Calculated properties

With DFT (r2SCAN), we obtain for hexagonal Ni15Pt in No. 187 a formation energy from the elements of 0.03 eV per atom.